Relaxed structures from a DFT study of these cases:
- interstitial Ti in Ni2Al3 (P-3m1)
- Ti on Al's site in Ni2Al3 (P-3m1)
- Ti on Ni's site in Ni2Al3 (P-3m1)
- interstitial Ti next to a vacancy of Ni in Ni2Al3 (P-3m1)

They can include metastable forms and reference structures, such as a clean host or a free molecule. Learned potentials proposed many of the starting structures, and made any amorphous part.

A periodic cell (Al108Ni71Ti), relaxed in r2SCAN:
180
Lattice="0 0 14.5981 0 13.878 4.866 -12.0187 6.939 -4.866" pbc="T T T"
Al -7.953 4.597 -3.175
Ni -10.084 8.059 -0.757
Ni -7.985 4.611 -0.701
Ni -4.002 4.63 -0.714
Ni -6.004 8.099 -0.712
Ni -8.009 11.568 -0.715
Ni -10.015 15.042 -0.712
Al -5.995 3.467 0.008
Al -8.006 6.949 0.009
Al -4.003 6.94 0.005
Al -10.006 10.409 0.012
Al -8.01 13.881 0.001
Ni -3.983 2.324 0.704
Ni -10.003 5.775 0.724
Ni -6.008 5.784 0.711
Ni -8.016 9.253 0.704
Ni -10.016 12.72 0.707
Al -8.001 4.624 1.718
Al -4 4.634 1.703
Al 0 4.777 1.7
Al -9.968 8.125 1.716
Al -6.006 8.095 1.709
Al -1.997 8.098 1.707
Al -8.012 11.571 1.709
Al -4.007 11.565 1.707
Al -10.006 15.03 1.707
Al -6.012 15.034 1.706
Al -4.05 2.339 3.167
Al 0 2.474 3.154
Al -10.024 5.792 3.156
Al -6.006 5.785 3.153
Al -2.033 5.8 3.159
Al -4.003 9.249 3.152
Al -8.003 9.26 3.158
Al -10.016 12.72 3.152
Al -6.012 12.725 3.152
Al -8.011 16.181 3.157
Al -9.844 19.55 3.179
Ni -1.935 1.12 4.11
Ni 0 4.634 4.136
Ni -8.012 11.567 4.15
Ni 0 11.574 4.146
Ni -2.039 15.042 4.133
Ni -8.016 4.631 4.151
Ni -4.01 4.629 4.151
Ni -10.012 8.1 4.153
Ni -6.01 8.098 4.15
Ni -2.004 8.103 4.154
Ni -4 11.567 4.155
Ni -10.014 15.028 4.153
Ni -6.007 15.035 4.154
Al -6.017 3.475 4.871
Al -2.012 3.47 4.878
Al -8.013 6.942 4.864
Al -4.009 6.942 4.867
Al 0 6.936 4.851
Al -10.016 10.41 4.863
Al -6.015 10.406 4.856
Al -2.01 10.417 4.852
Al -8.013 13.879 4.867
Al -4.019 13.863 4.851
Al -10.017 17.334 4.884
Al 0 0.001 5.234
Ni -4.002 2.314 5.57
Ni 0 2.328 5.588
Ni -10.015 5.789 5.578
Ni -6.01 5.785 5.578
Ni -2.002 5.781 5.573
Ni 0 9.231 5.57
Ni -8.016 9.252 5.579
Ni -4.01 9.252 5.576
Ni -10.016 12.721 5.575
Ni -6.018 12.719 5.574
Ni -1.925 12.771 5.621
Ni -8.006 16.192 5.578
Al -2.051 1.186 6.582
Al -8.011 4.626 6.573
Al -4.006 4.632 6.575
Al 0 4.637 6.574
Al -10.033 8.104 6.576
Al -6.007 8.095 6.572
Al -2.013 8.091 6.573
Al 0 11.385 6.556
Al -4.066 11.536 6.557
Al -8.017 11.565 6.574
Al -10.009 15.039 6.574
Al -6.009 15.029 6.573
Al -2.138 15.08 6.55
Ti 0 13.834 7.403
Al -4.015 2.321 8.024
Al 0 2.306 8.022
Al -9.992 5.774 8.02
Al -6.007 5.786 8.018
Al -2.002 5.781 8.018
Al -4.008 9.242 8.023
Al 0 9.191 8.039
Al -7.992 9.258 8.009
Al -2.175 12.611 8.045
Al -10.01 12.738 8.013
Al -6.023 12.729 8.022
Al -8.008 16.192 8.02
Ni -2.007 1.161 9.019
Ni -4.007 4.628 9.016
Ni 0 4.626 9.014
Ni -9.98 8.103 8.999
Ni -6.011 8.096 9.02
Ni -2.005 8.089 9.019
Ni -8.017 11.569 9.018
Ni -4.033 11.55 9.031
Ni 0 11.634 8.99
Ni -10.01 15.044 9.016
Ni -6.015 15.038 9.02
Al 0 0.006 9.732
Al -6.003 3.467 9.722
Al -2.003 3.471 9.729
Al -8 6.924 9.717
Al -4.006 6.94 9.733
Al 0 6.933 9.742
Al -10.052 10.411 9.663
Al -6.024 10.406 9.74
Al -2.002 10.395 9.75
Al -8.016 13.879 9.738
Al -4.013 13.888 9.741
Al -10.015 17.355 9.732
Ni -4.003 2.313 10.445
Ni 0 2.32 10.447
Ni -6.001 5.78 10.44
Ni -2.003 5.782 10.441
Ni -8.036 9.263 10.436
Ni -4.013 9.253 10.444
Ni 0 9.255 10.442
Ni -10.023 12.716 10.438
Ni -6.011 12.723 10.443
Ni -8.015 16.193 10.444
Ni -10.094 5.832 10.487
Ni -2.015 12.714 10.456
Al -1.986 1.165 11.442
Al -4.002 4.626 11.44
Al 0 4.622 11.442
Al -9.88 8.141 11.416
Al -6.009 8.09 11.439
Al -2.01 8.1 11.44
Al -8.019 11.573 11.435
Al -10.021 15.037 11.439
Al -6.012 15.034 11.441
Al 0 11.512 11.453
Al -4.018 11.563 11.45
Al 0 2.355 12.943
Al -5.995 5.79 12.889
Al -2.009 5.799 12.879
Al 0 9.247 12.891
Al -7.968 9.278 12.899
Al -4.01 9.253 12.886
Al -9.986 12.739 12.891
Al -6.012 12.724 12.885
Al -1.994 12.731 12.888
Al -8.016 16.188 12.884
Ni 0 4.662 13.883
Ni -2.008 8.105 13.882
Ni -4.003 11.57 13.883
Ni 0 11.566 13.887
Ni -6.008 15.037 13.882
Ni -8.018 18.506 13.887
Al 0 0.071 14.374
Al -1.967 3.472 14.53
Al 0 6.972 14.574
Al -6.002 10.414 14.603
Al -2.004 10.416 14.598
Al -4.006 13.881 14.596
Al -10.009 17.356 14.585
Ni -1.995 5.777 15.304
Ni -4.004 9.254 15.31
Ni 0 9.267 15.313
Ni -6.008 12.724 15.31
Ni -2.004 12.728 15.31
Ni -8.009 16.191 15.308
Al 0 11.581 16.309
Al 0 9.253 17.747
Al -4.026 16.197 17.741
Al -2.027 12.713 17.752
